Computed values

## SrCa3Al8 (space group R3m), (0001) surface, ending in Sr over Al
DFT (r2SCAN) results
work function φ: 2.34 eV